| formula | space group | system | functional | remark | result |
|---|---|---|---|---|---|
| monoclinic Al₇BN₈ | Cm, #8 | K interstitial, alloy with ordered site occupancies | r2SCAN | the guest may have taken a host atom's site | distance from the K atom to its nearest neighbour, N (charge 0) 2.37 Å |
| orthorhombic silicon carbodiimide nitride | Aea2, #41 | K at the C position | DD-RSH-CAM | this charge state isn't settled | distance from the K atom to its nearest neighbour, N (charge +3) 2.90 Å; displacement of the K atom from the lattice site (charge +3) 1.58 Å; distance from the K atom to its nearest neighbour, N (charge +2) 2.76 Å; displacement of the K atom from the lattice site (charge +2) 1.35 Å; distance from the K atom to its nearest neighbour, N (charge +1) 2.53 Å; displacement of the K atom from the lattice site (charge +1) 1.22 Å |